Calculated properties

When Hf2IPSi2 in P4mm, no. 99 (-2% [001] uniaxial strain) is calculated with SevenNet-0 (machine-learned potential) (remark: doubtful: it relaxed to a cell whose proportions differ from the given one's by over 8%), the volume is 20.3 Å³ per atom.
When Al4SSe3 in P3m1, no. 156 ((0001) plane strained biaxially by -1.5%) is calculated with revPBE+D3(BJ), the volume is 22.5 Å³ per atom.